Computed values

[r²SCAN] Au1 Pd5 Si1 in No. 123: DOS at the Fermi level (SOC included) = 0.35 per eV per atom
[r²SCAN+rVV10] Hg2 S1 Se1 in No. 156: DOS at the Fermi level (SOC included) = 0.00 per eV per atom
[r²SCAN+rVV10] CoFeTe4 in P2/m: DOS at the Fermi level (SOC included) = 0.38 per eV per atom
[r²SCAN+rVV10] MnTaS4 in P2/m: DOS at the Fermi level (SOC included) = 0.29 per eV per atom, cohesive energy with SOC = 4.91 eV atom⁻¹
[r²SCAN+rVV10] Se4 Sn1 Ta1 in No. 15: DOS at the Fermi level (SOC included) = 0.20 per eV per atom
[r²SCAN+rVV10] Co2 I1 Pr2 in No. 194 (remark: 4f levels left out): DOS at the Fermi level (SOC included) = 0.59 per eV per atom
[r²SCAN+rVV10] Te2 Zr3 in No. 139: DOS at the Fermi level (SOC included) = 0.37 per eV per atom
[r²SCAN+rVV10] Co1 Mn1 Ni1 Te3 in No. 11: DOS at the Fermi level (SOC included) = 0.39 per eV per atom